Task: estimate the GGA-PBEsol result for Hg₂SSe (#156).
Answer: lowest Γ-point phonon frequency excluding acoustic modes (imaginary reported as negative) 21.93 cm⁻¹

Task: estimate the PET-OMat-S (machine-learned potential) result for Mg₂BeCd₂Te₅ (#160).
Answer: lowest Γ-point phonon frequency excluding acoustic modes (imaginary reported as negative) 21.35 cm⁻¹

Task: estimate the GGA-PBEsol result for Ga2Al2As3Sb (R3m).
Answer: lowest Γ-point phonon frequency excluding acoustic modes (imaginary reported as negative) 41.78 cm⁻¹

Task: estimate the PET-OMat-S (machine-learned potential) result for Li2AgSb (Cmcm).
Answer: lowest Γ-point phonon frequency excluding acoustic modes (imaginary reported as negative) 27.93 cm⁻¹

Q: What does GGA-PBEsol give for W4Ag (I4/mmm)?
A: The lowest Γ-point phonon frequency excluding acoustic modes (imaginary reported as negative) is 95.64 cm⁻¹.

Q: What does PET-OMat-S (machine-learned potential) give for Ni₃In₂Sb₂ (#12)?
A: The lowest Γ-point phonon frequency excluding acoustic modes (imaginary reported as negative) is 85.91 cm⁻¹.

Q: What does PET-OMat-S (machine-learned potential) give for Fe₂SeTe (#187)?
A: The lowest Γ-point phonon frequency excluding acoustic modes (imaginary reported as negative) is 83.42 cm⁻¹.

Task: estimate the MACE-MPA-0+D3(BJ) (machine-learned potential) result for zinc zirconate (ZnZrO₃) (#161).
Answer: lowest Γ-point phonon frequency excluding acoustic modes (imaginary reported as negative) 76.72 cm⁻¹

Task: estimate the GGA-PBE result for PbSn₄Se₅ (#139).
Answer: lowest Γ-point phonon frequency excluding acoustic modes (imaginary reported as negative) -42.30 cm⁻¹

Q: What does PET-OMAD-S+D3(BJ) (machine-learned potential) give for In₂Al₃As₅ (#44)?
A: The lowest Γ-point phonon frequency excluding acoustic modes (imaginary reported as negative) is 44.21 cm⁻¹.

Task: estimate the MACE-MPA-0 (machine-learned potential) result for FeCo₂Pt (#47).
Answer: lowest Γ-point phonon frequency excluding acoustic modes (imaginary reported as negative) 103.1 cm⁻¹

Task: estimate the GGA-PBEsol result for Ag₂NiSn (#31).
Answer: lowest Γ-point phonon frequency excluding acoustic modes (imaginary reported as negative) 69.78 cm⁻¹

Q: What does MACE-MPA-0 (machine-learned potential) give for NiPtGeSi (#31)?
A: The lowest Γ-point phonon frequency excluding acoustic modes (imaginary reported as negative) is 62.95 cm⁻¹.

Task: estimate the PET-OMAD-S+D3(BJ) (machine-learned potential) result for InGaSSe (#160).
Answer: lowest Γ-point phonon frequency excluding acoustic modes (imaginary reported as negative) 20.37 cm⁻¹

Task: estimate the SevenNet-0+D3(BJ) (machine-learned potential) result for Ge₃Si₃P₄As₂ (#8).
Answer: lowest Γ-point phonon frequency excluding acoustic modes (imaginary reported as negative) 54.69 cm⁻¹

Task: estimate the PET-OMat-S (machine-learned potential) result for Ti₃Cr₂N₅ (#12).
Answer: lowest Γ-point phonon frequency excluding acoustic modes (imaginary reported as negative) 108.4 cm⁻¹

Task: estimate the SevenNet-0 (machine-learned potential) result for Si₃C₂Ge (#5).
Answer: lowest Γ-point phonon frequency excluding acoustic modes (imaginary reported as negative) 108.6 cm⁻¹

Q: What does GGA-PBEsol give for TiCoCuAl (P4mm)?
A: The lowest Γ-point phonon frequency excluding acoustic modes (imaginary reported as negative) is 147.8 cm⁻¹.

Q: What does PET-OMAD-S (machine-learned potential) give for AuInTe2 (R3m)?
A: The lowest Γ-point phonon frequency excluding acoustic modes (imaginary reported as negative) is 21.92 cm⁻¹.

Task: estimate the EAM (force field) result for AgCu₄Al₅ (#8) (remark: doubtful: it relaxed to a cell whose proportions differ from the given one's by over 8%).
Answer: lowest Γ-point phonon frequency excluding acoustic modes (imaginary reported as negative) -38.44 cm⁻¹

Task: estimate the MACE-MPA-0+D3(BJ) (machine-learned potential) result for In₆Se₅S (#8).
Answer: lowest Γ-point phonon frequency excluding acoustic modes (imaginary reported as negative) 42.03 cm⁻¹

Task: estimate the GGA-PBEsol result for MgScSe₂I (#119).
Answer: lowest Γ-point phonon frequency excluding acoustic modes (imaginary reported as negative) 34.41 cm⁻¹

Task: estimate the GGA-PBEsol result for Sb₄Se₃Te₃ (#12).
Answer: lowest Γ-point phonon frequency excluding acoustic modes (imaginary reported as negative) 40.53 cm⁻¹

Q: What does MACE-MPA-0 (machine-learned potential) give for PtGeO₃ (#9)?
A: The lowest Γ-point phonon frequency excluding acoustic modes (imaginary reported as negative) is 78.26 cm⁻¹.

Q: What does GGA-PBEsol give for Hf2PtNiGe2 (R3m)?
A: The lowest Γ-point phonon frequency excluding acoustic modes (imaginary reported as negative) is 87.09 cm⁻¹.

Task: estimate the PBE+D3(BJ) result for PbSiCS (R3m).
Answer: lowest Γ-point phonon frequency excluding acoustic modes (imaginary reported as negative) 82.06 cm⁻¹

Q: What does EAM (force field) give for NiCu₆ (#12)?
A: The lowest Γ-point phonon frequency excluding acoustic modes (imaginary reported as negative) is 104.1 cm⁻¹.

Task: estimate the SevenNet-l3i5 (machine-learned potential) result for NiCuAl₃ (#164).
Answer: lowest Γ-point phonon frequency excluding acoustic modes (imaginary reported as negative) 75.36 cm⁻¹

Q: What does GGA-PBEsol give for InGaBP₃ (#156)?
A: The lowest Γ-point phonon frequency excluding acoustic modes (imaginary reported as negative) is 55.01 cm⁻¹.

Q: What does PET-OMAD-S (machine-learned potential) give for HgZn₄Se₃Te₂ (#160)?
A: The lowest Γ-point phonon frequency excluding acoustic modes (imaginary reported as negative) is 19.85 cm⁻¹.

Task: estimate the GGA-PBEsol result for Zr4AuP (P4/mcc).
Answer: lowest Γ-point phonon frequency excluding acoustic modes (imaginary reported as negative) 85.30 cm⁻¹

Task: estimate the GGA-PBEsol result for SnSi₂Ge₃ (#156).
Answer: lowest Γ-point phonon frequency excluding acoustic modes (imaginary reported as negative) 48.51 cm⁻¹